Calculated properties

Task: estimate the PBEsol+DMFT result for Fe5Ni (P-1).
Answer: largest screened d-shell local moment in the paramagnetic phase 2.072 μ_B and maximum equal-time d-shell moment 2.501 μ_B

Q: What does DFT (r2SCAN) give for W2Nb2VCr3C6 (Pm, monoclinic) (remark: doubtful: the cell and its end members may not have kept one structure)?
A: The ΔH_mix relative to WNbV2C3 (R3m) and WNbCr2C3 (R3m) is 14.77 meV/atom.

Task: estimate the HSE06+D3(BJ) result for SnAu2F8 (P-1) (remark: doubtful).
Answer: electron band mass 3.69 m0

Q: What does DFT (r2SCAN) give for Rb3AuSn4(100) surface (Pmmn, orthorhombic) (7.1 Å thick film)?
A: The surface energy per unit area is 0.2 J m⁻².

Task: estimate the PBEsol+DMFT result for Co3Ni2(0001) surface (R-3m, rhombohedral) (10.0 Å thick film).
Answer: largest screened d-shell local moment in the paramagnetic phase 0.880 μ_B, maximum equal-time d-shell moment 1.642 μ_B and quasiparticle mass enhancement 2.487

Task: estimate the MACE-MPA-0 (machine-learned potential) result for Nb6Mo5Ti (Immm, orthorhombic).
Answer: V/N 17 Å3/atom

Task: estimate the DFT (r2SCAN) result for a sheet of TaTe2.
Answer: a-axis length 3.710 Å and thickness between the outermost atoms 3.616 Å

Task: estimate the DFT (r2SCAN) result for Y3Al2 (P4/mbm, tetragonal).
Answer: electronic density of states near the Fermi level (within about 0.4 eV) 1.046 states/eV per atom

Task: estimate the DFT (r2SCAN) result for Pd replacing Ag (Pd(Ag)) in BaAg2Al (P63/mmc, hexagonal) (1 out of 16).
Answer: a-axis length 4.611 Å, cell parameter along the c axis 11.61 Å, avg. dopant–NN distance (6 neighbors) 2.708 Å and volume change per atom -0.668 %

Task: estimate the r2SCAN+rVV10 result for a neutral P vacancy (V(P)) in Al5N4P (I-4m2, tetragonal) (50 atoms/cell).
Answer: electronic density of states near the Fermi level (within about 0.4 eV) 0.121 states/eV per atom

Q: What does r2SCAN+rVV10 give for a sheet of NbS2 (R-3m) (1 layer) (remark: doubtful: it includes the strain energy of another functional's geometry)?
A: The E_form is -1.1 eV per atom.

Task: estimate the rev-vdW-DF2 result for a two-dimensional structure of α-titanous chloride (1L nanosheet).
Answer: workfunction 5.4 eV

Q: What does TASK give for K2IrCl2Br4(001) surface (C2/m, monoclinic) (5.8 Å thick film)?
A: The workfunction is 6.0 eV.

Task: estimate the MS-B86bl result for ZrNb2N(101) surface (P4/nmm, tetragonal) (9.4 Å thick film).
Answer: workfunction 3.6 eV

Task: estimate the DFT-PBEsol result for FrRb4H5(100) surface (Immm, orthorhombic) (8.5 Å thick film).
Answer: E_vac − E_VBM 3.1 eV

Task: estimate the MACE-MPA-0 (machine-learned potential) result for a neutral O vacancy (V(O)) in YCu6O8 (Fm-3m, cubic) (60 atoms per supercell, pure elements as reference).
Answer: defect formation enthalpy ΔHf 2.2 eV

Task: estimate the DFT (r2SCAN) result for a neutral native Cs interstitial (Cs(i)) in Cs2CuAuI6 (I4/mmm, tetragonal) (30 atoms/cell).
Answer: largest displacement of a host atom 1.687 Å

Task: estimate the DFT (r2SCAN) result for Ba2Cu3O5 (Cmmm, orthorhombic).
Answer: electronic density of states near the Fermi level (within about 0.4 eV) 0.265 states/eV per atom

Task: estimate the r2SCAN+rVV10 result for VNiGe(010) surface (P21/m, monoclinic) (8.1 Å thick film).
Answer: workfunction 4.7 eV

Q: What does LAK give for neutral Al on the Nb site (Al(Nb)) (site 2 of 2) in Ti3Nb2Ru6Al (Pmm2, orthorhombic) (24 atoms/cell)?
A: The electronic density of states near the Fermi level (within about 0.4 eV) is 0.198 states/eV per atom.

Task: estimate the AM05 result for neutral Zn on the Ni site (Zn(Ni)) in ScNi2Zn (P4/mmm, tetragonal) (32 atoms/cell).
Answer: electronic density of states near the Fermi level (within about 0.4 eV) 0.476 states/eV per atom

Q: What does DFT (r2SCAN) give for neutral H in an interstitial position (H(i)) in GaAl6As7 (I-4m2, tetragonal) (28 atoms/cell)?
A: The largest displacement of a host atom is 0.217 Å.

Task: estimate the DFT (r2SCAN) result for a neutral native La interstitial (La(i)) in Mg4La3 (I4/mmm, tetragonal) (35 atoms/cell).
Answer: electronic density of states near the Fermi level (within about 0.4 eV) 0.836 states/eV per atom

Q: What does AM05 give for a neutral C vacancy (V(C)) (next to 4 Hf and 2 Ti) in HfTi2C3 (I4/mmm, tetragonal) (30 atoms per supercell, pure elements as reference) (remark: doubtful: it includes the strain energy of another functional's geometry)?
A: The defect formation enthalpy ΔHf is 0.9 eV.